Simulation summary

We ran HSE06 on N replacing O (N_O) in θ-Al2O3 (C2/m) (charge +2, spin 1/2, on the O site with 3 Al at a mean 1.83 Å, about C1 symmetry, nucleus: Al with 3 O at 1.72 to 1.75 Å and 1 N at 1.91 Å, 1.91 Å from the atom with the most spin) (remark: the isotropic part lacks core polarization) and found that its isotropic ²⁷Al hyperfine coupling a is -24.2 MHz and its axial ²⁷Al hyperfine coupling b (A∥ = a + 2b) is 1.38 MHz.

We ran r²SCAN on HSE06 geometries on P on Al's site in wurtzite AlN (P63mc) (charge +1, spin 1/2, about Cs symmetry, nucleus: Al with 4 N at 1.88 to 1.90 Å, 5.18 Å from the atom with the most spin, mean of 2 alike) (remark: this charge is never the stable one; the isotropic part lacks core polarization) and found that its isotropic ²⁷Al hyperfine coupling a is 13.4 MHz and its axial ²⁷Al hyperfine coupling b (A∥ = a + 2b) is 0.58 MHz.